Formula; Space group; Case; Method; Remark; Result
TiRuCoGe; F-43m, no. 216; neutral vacant Co site (VCo), 32-site supercell; GGA-PBEsol; -; "DOS within ~0.4 eV of EF 0.517 states/eV per atom; spin polarization near the Fermi level 45.02 %; net μ_spin per cell 5.01 μB; max. atomic spin moment ms 0.756 μB"
(1 0 0)-oriented IrRhNi2 surface; I-4m2, no. 119; slab thickness = 3.6 Å; GGA-PBEsol; -; electron work function 5.30 eV
SnPt3Se8; P-3m1, no. 164; neutral Pt antisite on the Se site (PtSe) (site 1 of 4), 36-atom cell, chemical potentials of the pure elements; PET-OMAD-S (machine-learned potential); doubtful: it includes the strain energy of another functional's geometry; formation energy 1.59 eV
K2MoO2S2 (potassium dithiomolybdate); C2/c, no. 15; (0 0 1) face, slab thickness = 12.3 Å; GGA-PBEsol; -; electron affinity χ 3.60 eV
NbWMo2; P4/mmm; neutral Mo-on-W antisite, 32-atom cell; r²SCAN+SOC; -; DOS within ~0.4 eV of EF 0.474 states/eV per atom
Ag5Cu; P4/mmm, no. 123; -; EAM (force field); -; bulk modulus 110 GPa
(1 1 0)-oriented La3AuGa2 surface; P4/mmm, no. 123; slab thickness = 5.3 Å; GGA-PBEsol; -; surface energy γ 0.89 J/m²
Ti2PdAl8; P4/mmm, no. 123; neutral vacant Al site (VAl) (site 1 of 3), 44-atom cell, chemical potentials of the pure elements; GGA-PBEsol; doubtful; formation energy 1.36 eV
(1 0 0)-oriented VNbO4 surface; Cmm2, no. 35; slab thickness = 6.6 Å; GGA-PBEsol; -; surface energy γ 0.63 J/m²
YAgOSe; R-3m; -; r²SCAN; -; volume per atom 18.6 Å³ per atom
Mg4SiGe3P2As6; P1; -; PET-OMAD-S (machine-learned potential); -; "transverse wave speed cT in a polycrystalline solid 2.621 km s⁻¹; Debye temperature (elastic) 304.3 K"
Ta3Ti2C5; R-3m; neutral C vacancy (next to 3 Ta and 3 Ti), 40-atom cell, from the pure elements; r²SCAN; -; formation energy 1.05 eV
keithconnite (Pd20Te7); -; Mn on the Pd site (MnPd) (site 3 of 4), sublattice concentration 1/20; SevenNet-l3i5 (machine-learned potential); -; energy of substitution 0.24 eV
(0 0 1)-oriented TaRh surface; P2/m, no. 10; slab thickness = 11.3 Å; r²SCAN+SOC; -; surface energy γ 2.34 J/m²
Sr2InAu3Ge4; P-4m2, no. 115; -; optPBE-vdW; -; volume per atom 23.2 Å³ per atom
LiNi14Au5; I4/m, no. 87; -; HSE; doubtful: the run may have ended in a false, metastable or unconverged electronic or spin state; "DOS within ~0.4 eV of EF 0.274 states/eV per atom; spin polarization near the Fermi level -22.14 %; max. atomic spin moment ms 0.940 μB"